Simulation summary

Q: What does PBEsol give for orthorhombic Au-Ni-Sn compound AuNi3Sn4 [Pmma]?
A: The calculated band gap is 0.00 eV.

Task: estimate the PBE result for Ni3Si [Pm-3m] (+3.6% biaxial strain in the (111) plane).
Answer: volume 11.3 Å³ per atom

Task: estimate the PBE+D3(BJ) result for WSSe [P3m1] (-0.75% uniaxial strain along [11-20]).
Answer: hole mass (harmonic mean over directions) 0.745 m_e

Task: estimate the PBEsol result for monoclinic TiPt3Si3Ge [Pm] (remark: doubtful: it includes the strain energy of another functional's geometry).
Answer: energy of formation -0.61 eV per atom